DFT results

- α-cristobalite SiO2(101) with 4.9 NH2 per nm², band of the C-C stretch of CH3 bonded to C (mixed with the N-C stretch of CH3 bonded to N; the higher in wavenumber of 2 such; 2 modes per cell) at the reacting site after the step N-H* + Hf(NEtMe)4 → N-Hf(NEtMe)3* + HNEtMe, 1.6 nm² cell: GGA-PBEsol (remark: such values missed their lab check in r2SCAN+rVV10; one of several forms of this termination; the product may have lower forms) harmonic wavenumber (intensity-weighted mean) 1005 cm-1
- clean monoclinic ZrO$_{2}$($\bar{1}$11) surface, C atom (in CH3Cl2Si; bonded to 3 H and Si) of reacted SiMeCl3 (split into CH3Cl2Si (on O and Zr) and Cl (on Zr)), coverage 0.75 per nm²: r2SCAN ΔSCF on r2SCAN+rVV10 geometries (remark: its lab check passed, but had no case like this; other products may be lower) core-level C 1s binding energy (from the vacuum level of the adsorbate-free surface, calibrated to one measured line) 289.95 eV
- Al (Fm-3m), Si on Al's site: RPBE on r2SCAN geometries (remark: not checked against measurements) solution energy (against bulk Si) 0.51 eV
- MoP (P-6m2), Cd migration by the vacancy mechanism, on P's site, paired with a vacancy of P, rich limits set by the pure elements or spontaneous vacancies, ignoring other compounds: optB86b-vdW on r2SCAN geometries (remark: the same calculation in r2SCAN missed its lab check; diffusion in real samples may be far faster) activation energy of diffusion with equilibrium vacancies (Mo-rich) 3.52 eV, activation energy of diffusion with equilibrium vacancies (P-rich) 4.89 eV
- P on Si's site with added H near the interface of nitrided SiO2 on 4H-SiC(11-20), 2.2 Å into the 4H-SiC from interface 1: r²SCAN (remark: one site in one model; its depth differs with its charge; not checked against measurements) passivation reaction energy (negative if exothermic) exchanging atoms with H2 molecules (Fermi level at mid-gap of 4H-SiC) 0.70 eV
- amorphous In-Zn mixed oxide with a molar In-to-Zn ratio of 1:2, O atom (bonded to 1 In and 3 Zn; 2.71 Å from the defect) at an O vacancy holding two H (charge 0; as two H on metals; the missing O was bonded to 1 In and 3 Zn; nearest metals Zn at 1.9 Å, Zn at 2.0 Å, In at 2.1 Å, Zn at 2.7 Å and Zn at 2.9 Å): r²SCAN (remark: such values missed their lab check; a learned potential made the glass) quadrupole coupling C_Q of ¹⁷O 2.52 MHz, field-gradient asymmetry η 0.21
- amorphous Al$_{2}$O$_{3}$ with a surface fluorine density of 7.2 nm⁻², C atom (bonded to H, 2 C and Mg; C-C 1.40 to 1.43 Å, C-Mg 2.42 Å) of intact adsorbed MgCp2, coverage 0.90 per nm²: PBEsol ΔSCF on r2SCAN+rVV10 geometries (remark: not checked against measurements; one small patch, and a learned potential made the glass; the surface is metastable, as it has a lower form; partly dissociated, with a bond stretched by over 18%; a bond of the surface opens) core-level C 1s binding-energy shift (relative to C bonded to H, 2 C and Mg in gaseous MgCp2) 0.76 eV
- wurtzite GaN (P63mc), Be on Ga's site, charge 0, spin 1/2, about C3v symmetry: PBEsol on HSE06 geometries net spin on all the Be atoms 0.00 electrons, net spin on all the Ga atoms 0.00 electrons, net spin on all the N atoms 0.99 electrons
- gas-phase dissociation Zr(NMe2)3(SMe)⁻ → Zr(NMe2)2(SMe)⁻ + NMe2: ωB97M-V//ωB97X-D3(BJ) (remark: not checked against measurements; a ground state's spin is unsure) dissociation energy at 0 K 3.63 eV
- interstitial H atom near the interface of a HfSiO$_{4}$ layer on Si(001), 3.7 Å into the Si from interface 1, the upper (001) face of Si against HfSiO4, bonded to 2 Si at charge +1, bonded to 1 Si at charge -1: r²SCAN (remark: one site in one model; one charge is only metastable; its depth differs with its charge; the same calculation in HSE06 missed its lab check) transition level above valence band of Si (0/-1) -0.14 eV
- OsAl (Pm$\bar{3}$m), freestanding (100) thin film (t = 0.45 nm), 3 atomic layers, both faces Al-terminated, 300 K, current along [011]: r²SCAN (remark: not checked against measurements; the relaxation wasn't fully converged; magnetic here, unlike the bulk, perhaps spuriously) ballistic conductance per width (Fermi level shifted by -0.2 eV) 3.44 G₀/nm, ballistic conductance per width (Fermi level shifted by -0.1 eV) 3.39 G₀/nm, ballistic conductance per width (Fermi level shifted by +0.1 eV) 2.97 G₀/nm, ballistic conductance per width (Fermi level shifted by +0.2 eV) 2.88 G₀/nm
- one S guest atom on free-standing monolayer h-BN containing a four-atom pore (one N site and its three neighbours) with 6 rim O substituents: transition-state theory on HSE06-D3(BJ) on r2SCAN+rVV10 geometries (remark: not checked against measurements; a lower path may be missing; the atom probably desorbs more easily than it passes; rough, by a factor of ten or more; no tunnelling) log10 of the rate of crossing the barrier through the sheet in s⁻¹ (from where it lands, 25 °C) -5.6, log10 of the rate of crossing the barrier through the sheet in s⁻¹ (from where it lands, 400 °C) 3.6
- Ta (Im$\bar{3}$m), gold replacing tantalum at the pure edge (1/2)⟨111⟩ dislocation, Burgers vector 1/2⟨111⟩, line along ⟨112⟩, glide plane (110), one defect per 8.0 Å of line: GGA-PBEsol distance from Au to its nearest atom (in the bulk) 2.87 Å, Löwdin charge of Au (in the bulk) 0.71 e
- the reaction AlH3(N(CH3)3)* → AlH2(N(CH3)3)* + H* on Ir(111) precovered with 3.1 acac per nm², 1.61 nm² cell, acac: acetylacetonate: rev-vdW-DF2 (remark: the layer has a lower arrangement that the search missed; the layer rearranges into a higher form than its reference, and a lower one may exist; the search may have missed a lower arrangement of the layer) Al-H distance in the transition state (breaking bond) 2.63 Å, magnitude of the transition state's imaginary frequency (rigid slab) 372 cm-1, net Bader charge on the adsorbate in the transition state 1.75 e, zero-point correction to the forward barrier -0.07 eV
- TiB$_{2}$ (P6/mmm), vacancy-assisted lanthanum migration, on Ti's site, paired with a vacancy of Ti: optB86b-vdW on r2SCAN geometries (remark: the same calculation in r2SCAN missed its lab check; may not be converged with the cell's size) activation energy of diffusion at a fixed vacancy concentration 5.37 eV
- (0001) surface of InN, hydrogen-terminated away from the reaction site, reaction CH3* + H* → CH4(g) (recombinative desorption) at two neighbouring top atoms (In-CH3 and In-H), H on three top atoms in four, 1.30 nm² cell: r2SCAN+rVV10 Bader charge of the reacting H atom at the transition state -0.03 e, Bader charge of the reacting C atom at the transition state -0.39 e
- Cl-covered Au(100) at a coverage of 17.8 Cl atoms/nm², starting from the clean surface, reaction Cl(g) → Cl(surface), 1.34 nm² cell: RPBE//r2SCAN+rVV10 (remark: r2SCAN+rVV10 missed its lab check; a lower structure may exist; a rebuilt layer, which a real surface needn't reach) mean reaction energy (from zero up to this coverage) -1.68 eV
- amorphous In-Zn mixed oxide with a molar In-to-Zn ratio of 2:1, O atom (bonded to 2 In and 1 Zn; 3.35 Å from the defect) at interstitial H (charge +1; as a hydroxyl; nearest metals Zn at 2.4 Å, Zn at 2.5 Å, In at 2.6 Å, Zn at 2.6 Å and Zn at 3.0 Å): LAK on r2SCAN geometries (remark: such values missed their lab check; a learned potential made the glass) quadrupole coupling C_Q of ¹⁷O 4.29 MHz
- BN (F-43m), Zn on B's site, net spin 1 μB at charge 0 and 0 μB at charge -1: r²SCAN (remark: such values missed their lab check) emission width at 0 K (electron capture at charge 0) 0.47 eV
- amorphous Ga-Zn mixed oxide with a molar Ga-to-Zn ratio of 1:5, O atom (neighbours Zn at 1.87 Å (which has 4 O), Zn at 2.00 Å (4 O), Zn at 2.04 Å (4 O), Zn at 2.05 Å (4 O)), defect-free, quenched sample 7, 1 eV broadening, energy scale calibrated to ZnO's measured peak: LAK with a full core hole on r2SCAN geometries (remark: not checked against measurements; a learned potential made the glass) peak cross-section of the O K-edge absorption (1st of 4 peaks) 0.88 Mb, peak cross-section of the O K-edge absorption (2nd of 4 peaks) 0.78 Mb, peak cross-section of the O K-edge absorption (3rd of 4 peaks) 0.59 Mb, peak cross-section of the O K-edge absorption (4th of 4 peaks) 0.63 Mb
- (Dy, Ta) co-doped rutile TiO$_{2}$ with 1 Dy and 1 Ta on Ti sites in 16 formula units, lowest arrangement found, stress-free, space group Cm, the ideal rutile cell's axes a ≤ b: PBEsol on r2SCAN+rVV10 geometries (remark: not checked against measurements; the rutile cell can't hold a distortion that may lower it) mean Born effective charge of Ta along a 7.42 e, mean Born effective charge of Ta along b 7.42 e, mean Born effective charge of Ta along c 8.60 e, mean Born effective charge of O along a -3.06 e, mean Born effective charge of O along b -3.06 e, mean Born effective charge of O along c -3.64 e
- O$_{2}$ adsorbate on Rh(100): optB88-vdW//rev-vdW-DF2 (remark: the same calculation in rev-vdW-DF2 missed its lab check) adsorption energy (negative if bound) -1.97 eV, formation energy (against H2O(g) and H2(g)) 2.80 eV
- amorphous 1:3:6 indium-gallium-zinc oxide, Ga atom (bonded to 4 O; 2.59 Å from the defect) at interstitial H (charge -1; as a hydroxyl; nearest metals Zn at 2.4 Å, In at 2.6 Å, Ga at 2.6 Å, Ga at 2.6 Å and Zn at 2.7 Å): r²SCAN (remark: not checked against measurements; a learned potential made the glass; metals trap two of the electrons, and in HSE06 such forms are almost never as stable as charge +1; without the cell's charged background, about 0.2 eV higher per unit of positive charge; with the core hole its sign may differ) initial-state Ga 1s binding-energy shift (relative to its element's mean in the defect-free film) -0.01 eV, initial-state Ga 1s binding-energy shift (relative to the same atom without the defect) 0.05 eV
- tetragonal (P42/nmc) HfO2 with Y on 9.38% of the cation sites and V on 9.38% of the cation sites, stress-free, one quasi-random Hf26Y3V3O64 cell: DFT-LDA (remark: the same calculation in r2SCAN+rVV10 missed its lab check) energy relative to the polar Pca21 phase -20.4 meV per formula unit